Calculated properties

Q: What does MACE-MPA-0 (machine-learned potential) give for orthorhombic Sn₄SrBaO₆ (Amm2, #38) (remark: doubtful: the cell and its end members may not have kept one structure)?
A: The energy of mixing from BaSn2O3 and SrSn2O3 in the Cmcm structure is 0.410 meV/atom.